First-principles data

r2SCAN+rVV10 gives C10H6CoN6NaO8 (space group No. 2) an electron mass (at 3° from [111]) of 4.5 m_e and an electron mass (at 14° from [11−1]) of 11 m_e.